Simulation summary

* LaIn<sub>2</sub>PuTe<sub>4</sub> (P2/m): r2SCAN+rVV10 shifted to the HSE06 gap static index of refraction (electronic only) 3.38, clamped-ion dielectric permittivity ε(∞) 11.4, RI at 589 nm 3.78, birefringence in the long-wavelength limit 0.020, birefringence Δn at 589 nm 0.153, direct optical absorption onset E<sub>onset</sub> at 1 μm⁻¹ 0.87 eV
* Mg<sub>2</sub>NiO<sub>3</sub> (P-3m1): r2SCAN+U shifted to the HSE06 gap static index of refraction (electronic only) 1.82, clamped-ion dielectric permittivity ε(∞) 3.33, RI at 589 nm 1.85, birefringence in the long-wavelength limit 0.001, birefringence Δn at 589 nm 0.001, Abbe number (ν<sub>d</sub>) 45
* KDy(C<sub>2</sub>O<sub>4</sub>)(SO<sub>4</sub>)·H<sub>2</sub>O (P2<sub>1</sub>/c): r2SCAN+rVV10 shifted to the HSE06 gap static index of refraction (electronic only) 1.64, clamped-ion dielectric permittivity ε(∞) 2.70, RI at 589 nm 1.66, birefringence in the long-wavelength limit 0.041, birefringence Δn at 589 nm 0.047, Abbe number (ν<sub>d</sub>) 58
* LaPdBi (F-43m): r2SCAN+rVV10 shifted to the HSE06 gap static index of refraction (electronic only) 4.19, clamped-ion dielectric permittivity ε(∞) 17.6, RI at 589 nm 4.03, direct optical absorption onset E<sub>onset</sub> at 1 μm⁻¹ 1.01 eV, theoretical absorption threshold measured from the band-gap energy 0.54 eV, direct optical absorption onset E<sub>onset</sub> at 10 μm⁻¹ 1.36 eV
* PbVWO<sub>6</sub> (C2): r2SCAN+U shifted to the HSE06 gap static index of refraction (electronic only) 2.28, clamped-ion dielectric permittivity ε(∞) 5.20, RI at 589 nm 2.40, birefringence in the long-wavelength limit 0.189, birefringence Δn at 589 nm 0.232, direct optical absorption onset E<sub>onset</sub> at 1 μm⁻¹ 2.58 eV
* NaInTe<sub>2</sub> (I4/mcm): r2SCAN+rVV10 shifted to the HSE06 gap static index of refraction (electronic only) 2.86, clamped-ion dielectric permittivity ε(∞) 8.20, RI at 589 nm 3.38, birefringence in the long-wavelength limit 0.316, birefringence Δn at 589 nm 0.393, direct optical absorption onset E<sub>onset</sub> at 1 μm⁻¹ 2.35 eV
* LiPaS<sub>3</sub> (C2/m): r2SCAN+rVV10 shifted to the HSE06 gap static index of refraction (electronic only) 2.44, clamped-ion dielectric permittivity ε(∞) 5.97, RI at 589 nm 2.65, birefringence in the long-wavelength limit 0.153, birefringence Δn at 589 nm 0.198, Abbe number (ν<sub>d</sub>) 7.9
* Rb2Pt3USe6 (Fmmm): r2SCAN+rVV10 shifted to the HSE06 gap static index of refraction (electronic only) 2.62, clamped-ion dielectric permittivity ε(∞) 6.84, RI at 589 nm 2.79, birefringence in the long-wavelength limit 0.220, birefringence Δn at 589 nm 0.210, direct optical absorption onset E<sub>onset</sub> at 1 μm⁻¹ 1.85 eV
* Eu<sub>2</sub>H<sub>2</sub>BrCl (P4mm): r2SCAN shifted to the HSE06 gap static index of refraction (electronic only) 2.03, clamped-ion dielectric permittivity ε(∞) 4.11, RI at 589 nm 2.14, birefringence in the long-wavelength limit 0.042, birefringence Δn at 589 nm 0.077, direct optical absorption onset E<sub>onset</sub> at 1 μm⁻¹ 2.49 eV
* Ga<sub>2</sub>HfCl<sub>6</sub> (P-31m): r2SCAN+rVV10 shifted to the HSE06 gap static index of refraction (electronic only) 1.99, clamped-ion dielectric permittivity ε(∞) 3.95, RI at 589 nm 2.07, birefringence in the long-wavelength limit 0.177, birefringence Δn at 589 nm 0.229, Abbe number (ν<sub>d</sub>) 15
* TiOI (Pmmn): r2SCAN+U+rVV10 shifted to the HSE06 gap static index of refraction (electronic only) 2.24, clamped-ion dielectric permittivity ε(∞) 5.01, RI at 589 nm 2.39, birefringence in the long-wavelength limit 0.117, birefringence Δn at 589 nm 0.118, direct optical absorption onset E<sub>onset</sub> at 1 μm⁻¹ 2.52 eV
* Mg<sub>3</sub>(AsO<sub>4</sub>)<sub>2</sub> (Cmce): r2SCAN shifted to the HSE06 gap static index of refraction (electronic only) 1.73, clamped-ion dielectric permittivity ε(∞) 2.99, RI at 589 nm 1.75, birefringence in the long-wavelength limit 0.014, birefringence Δn at 589 nm 0.014, Abbe number (ν<sub>d</sub>) 56
* C<sub>4</sub>H<sub>12</sub>N<sub>2</sub>S<sub>2</sub>Zn (C2/c): r2SCAN+rVV10 shifted to the HSE06 gap static index of refraction (electronic only) 1.75, clamped-ion dielectric permittivity ε(∞) 3.06, RI at 589 nm 1.78, birefringence in the long-wavelength limit 0.049, birefringence Δn at 589 nm 0.051, Abbe number (ν<sub>d</sub>) 37
* Ba7Sc7F34 (C2/m): r2SCAN shifted to the HSE06 gap static index of refraction (electronic only) 1.96, clamped-ion dielectric permittivity ε(∞) 3.85, RI at 589 nm 1.47, birefringence in the long-wavelength limit 0.734, birefringence Δn at 589 nm 0.163, direct optical absorption onset E<sub>onset</sub> at 1 μm⁻¹ 0.66 eV
* RbBaBr<sub>3</sub> (Pnma): r2SCAN+rVV10 shifted to the HSE06 gap static index of refraction (electronic only) 1.74, clamped-ion dielectric permittivity ε(∞) 3.02, RI at 589 nm 1.77, birefringence in the long-wavelength limit 0.010, birefringence Δn at 589 nm 0.011, Abbe number (ν<sub>d</sub>) 35
* Ra<sub>2</sub>AgF<sub>6</sub> (Cmce): r2SCAN shifted to the HSE06 gap static index of refraction (electronic only) 1.71, clamped-ion dielectric permittivity ε(∞) 2.91, RI at 589 nm 1.79, birefringence in the long-wavelength limit 0.068, birefringence Δn at 589 nm 0.155, Abbe number (ν<sub>d</sub>) 6.1
* PdAlPaO<sub>6</sub> (P312): r2SCAN shifted to the HSE06 gap static index of refraction (electronic only) 2.35, clamped-ion dielectric permittivity ε(∞) 5.51, RI at 589 nm 2.46, birefringence in the long-wavelength limit 0.055, birefringence Δn at 589 nm 0.068, Abbe number (ν<sub>d</sub>) 15
* C<sub>2</sub>H<sub>6</sub>ClCuN<sub>7</sub> (P2<sub>1</sub>/c): r2SCAN+rVV10 shifted to the HSE06 gap static index of refraction (electronic only) 1.85, clamped-ion dielectric permittivity ε(∞) 3.44, RI at 589 nm 1.92, birefringence in the long-wavelength limit 0.502, birefringence Δn at 589 nm 0.572, direct optical absorption onset E<sub>onset</sub> at 1 μm⁻¹ 2.80 eV
* Na<sub>2</sub>LiNpO<sub>4</sub> (P2/m): r2SCAN shifted to the HSE06 gap static index of refraction (electronic only) 1.88, clamped-ion dielectric permittivity ε(∞) 3.53, RI at 589 nm 1.94, birefringence in the long-wavelength limit 0.278, birefringence Δn at 589 nm 0.381, Abbe number (ν<sub>d</sub>) 15
* CsKPuF<sub>6</sub> (P-31c): r2SCAN shifted to the HSE06 gap static index of refraction (electronic only) 1.40, clamped-ion dielectric permittivity ε(∞) 1.95, RI at 589 nm 1.41, birefringence in the long-wavelength limit 0.027, birefringence Δn at 589 nm 0.029, Abbe number (ν<sub>d</sub>) 79
* Eu<sub>2</sub>H<sub>3</sub>Cl (P-3m1): r2SCAN shifted to the HSE06 gap static index of refraction (electronic only) 2.38, clamped-ion dielectric permittivity ε(∞) 5.67, RI at 589 nm 2.71, birefringence in the long-wavelength limit 0.193, birefringence Δn at 589 nm 0.150, direct optical absorption onset E<sub>onset</sub> at 1 μm⁻¹ 1.62 eV
* KPmSe<sub>2</sub> (R-3m): r2SCAN+rVV10 shifted to the HSE06 gap static index of refraction (electronic only) 2.29, clamped-ion dielectric permittivity ε(∞) 5.24, RI at 589 nm 2.45, birefringence in the long-wavelength limit 0.136, birefringence Δn at 589 nm 0.189, Abbe number (ν<sub>d</sub>) 10
* Cs<sub>3</sub>SbO<sub>4</sub> (Pnma): r2SCAN+rVV10 shifted to the HSE06 gap static index of refraction (electronic only) 1.72, clamped-ion dielectric permittivity ε(∞) 2.94, RI at 589 nm 1.74, birefringence in the long-wavelength limit 0.012, birefringence Δn at 589 nm 0.013, Abbe number (ν<sub>d</sub>) 37
* CsRb<sub>2</sub>AcF<sub>6</sub> (C2/m): r2SCAN shifted to the HSE06 gap static index of refraction (electronic only) 1.43, clamped-ion dielectric permittivity ε(∞) 2.03, RI at 589 nm 1.43, birefringence in the long-wavelength limit 0.004, birefringence Δn at 589 nm 0.004, Abbe number (ν<sub>d</sub>) 86
* Y(BH<sub>4</sub>)<sub>3</sub> (Fm-3c): r2SCAN shifted to the HSE06 gap static index of refraction (electronic only) 1.62, clamped-ion dielectric permittivity ε(∞) 2.64, RI at 589 nm 1.65, Abbe number (ν<sub>d</sub>) 34, direct optical absorption onset E<sub>onset</sub> at 1 μm⁻¹ 5.89 eV, theoretical absorption threshold measured from the band-gap energy 0.00 eV
* Tl2US4 (Pbam): r2SCAN shifted to the HSE06 gap + spin-orbit coupling static index of refraction (electronic only) 2.93, clamped-ion dielectric permittivity ε(∞) 8.57, RI at 589 nm 3.28, birefringence in the long-wavelength limit 0.132, birefringence Δn at 589 nm 0.375, direct optical absorption onset E<sub>onset</sub> at 1 μm⁻¹ 1.31 eV
* C<sub>28</sub>H<sub>20</sub>CoN<sub>8</sub>O<sub>12</sub> (C2): r2SCAN+rVV10 shifted to the HSE06 gap static index of refraction (electronic only) 1.73, clamped-ion dielectric permittivity ε(∞) 2.98, RI at 589 nm 1.77, birefringence in the long-wavelength limit 0.239, birefringence Δn at 589 nm 0.265, direct optical absorption onset E<sub>onset</sub> at 1 μm⁻¹ 2.67 eV
* RbBaCl3 (R3c): r2SCAN+rVV10 shifted to the HSE06 gap static index of refraction (electronic only) 1.58, clamped-ion dielectric permittivity ε(∞) 2.48, RI at 589 nm 1.59, birefringence in the long-wavelength limit 0.010, birefringence Δn at 589 nm 0.011, Abbe number (ν<sub>d</sub>) 46
* Ba3O(CO4) (I4/mcm): r2SCAN shifted to the HSE06 gap static index of refraction (electronic only) 1.89, clamped-ion dielectric permittivity ε(∞) 3.56, RI at 589 nm 1.91, birefringence in the long-wavelength limit 0.000, birefringence Δn at 589 nm 0.001, Abbe number (ν<sub>d</sub>) 45
* LiFePtO<sub>4</sub> (Imma): r2SCAN+U shifted to the HSE06 gap static index of refraction (electronic only) 2.24, clamped-ion dielectric permittivity ε(∞) 5.00, RI at 589 nm 2.33, birefringence in the long-wavelength limit 0.118, birefringence Δn at 589 nm 0.122, direct optical absorption onset E<sub>onset</sub> at 1 μm⁻¹ 2.85 eV
* KCaMnCl5 (C2/c): r2SCAN+U+rVV10 shifted to the HSE06 gap static index of refraction (electronic only) 1.63, clamped-ion dielectric permittivity ε(∞) 2.66, RI at 589 nm 1.65, birefringence in the long-wavelength limit 0.018, birefringence Δn at 589 nm 0.020, Abbe number (ν<sub>d</sub>) 44
* Na<sub>2</sub>V<sub>3</sub>SeS<sub>6</sub> (Amm2): r2SCAN shifted to the HSE06 gap static index of refraction (electronic only) 3.60, clamped-ion dielectric permittivity ε(∞) 13.0, RI at 589 nm 3.23, birefringence in the long-wavelength limit 0.263, birefringence Δn at 589 nm 2.033, direct optical absorption onset E<sub>onset</sub> at 1 μm⁻¹ 1.11 eV